Compound	Case	Method	Remark	Degree of diffuse electron scattering, 1 - p (0 when purely specular)	Resistivity increase due to surface scattering times film thickness, per surface, for thick films [μΩ cm nm]	Effective diffuse-scattering area per defect [Å²]	Increase in ρt over the clean surface, normalized to 1 defect per nm² [μΩ cm nm]
fcc Ir(100) surface with one F adatom per surface cell	118 Å² surface cell	LAK + Boltzmann transport	the same calculation in r2SCAN missed its lab check	0.380	2.85	13.5	1.01